DFT results

Crystal & Space group & Theory & Spectral width of the indefinite-permittivity range [eV] & Average interband contribution to Im(ε) in the 800–2500 nm range \\
\hline
Sr2Cu4AlGe3 & P-4m2 & DFT-r2SCAN & 0.00 & 26 \\
SrY$_4$Au$_5$ & P4/mmm & DFT-r2SCAN & 0.00 & 31 \\
La$_2$MgNi & P4/mmm & DFT-r2SCAN & 0.00 & 33 \\
LuPt & Pnma & DFT-r2SCAN & 0.00 & 34 \\
Sr$_2$Pd$_3$AlSi$_4$ & P$\bar{4}$m2 & DFT-r2SCAN & 0.00 & 34 \\
MgAg$_5$ & R32 & DFT-r2SCAN & 0.00 & 17 \\
tetragonal CaSi$_2$ & - & DFT-r2SCAN & 0.00 & 35 \\
Fe$_6$Ge$_2$C & P4/mmm & DFT-r2SCAN & 0.00 & 34 \\
La2Zn3GaGe4 & P-4m2 & DFT-r2SCAN & 0.16 & 34 \\
Nb$_3$Rh$_4$Pd & Pmma & DFT-r2SCAN & 0.00 & 68 \\
Sr$_2$Ni$_2$Zn & C2/c & DFT-r2SCAN & 0.00 & 32 \\
Ag2Zn7 & Cmcm & DFT-r2SCAN & 0.00 & 44 \\
LaFe$_2$Ni$_3$ & P6/mmm & DFT-r2SCAN & 0.00 & 47 \\
Li$_6$Tl$_3$In & P2$_1$/m & DFT-r2SCAN & 0.00 & 58 \\
Mg$_2$Ga & Cmcm & DFT-r2SCAN & 0.00 & 66 \\
Sr$_2$Pt$_3$AuGa$_4$ & P$\bar{4}$m2 & DFT-r2SCAN & 0.00 & 44 \\
La$_3$Pt$_4$Zn$_7$ & C2/m & DFT-r2SCAN & 0.00 & 46 \\
YPt$_2$In & Amm2 & DFT-r2SCAN & 0.01 & 40 \\
Sr$_2$Rh$_3$Sn & R$\bar{3}$m & DFT-r2SCAN & 0.00 & 35 \\
Pd$_2$PtBi$_2$ & R$\bar{3}$m & DFT-r2SCAN & 0.00 & 46 \\
Sc$_4$RhGa$_3$ & P4/mmm & DFT-r2SCAN & 0.00 & 30 \\
Hf$_3$Cu$_8$ & Pnma & DFT-r2SCAN & 0.00 & 56 \\
La3Ni4Al7 & C2/m & DFT-r2SCAN & 0.00 & 50 \\
La$_3$PdPt$_2$Pb$_3$ & P$\bar{6}$2m & DFT-r2SCAN & 0.00 & 36 \\